Compound	Symmetry	System	Functional	Result
Mo3Se2Te4	P-6m2	-	HSE06	computed E$_{g}$ (direct) 0.642 eV
orthorhombic selenium dioxide (SeO$_{2}$)	No. 19	+1.2% shear deformation between [100] and [001]	B1WC	computed E$_{g}$ (direct) 4.815 eV
cubic lead nickelate (PbNiO$_{3}$)	No. 221	-	r²SCAN	formation enthalpy -0.9 eV/atom
tetragonal ZrVNi$_{2}$Si$_{4}$	No. 99	-	HSE12	computed bandgap energy 0.0 eV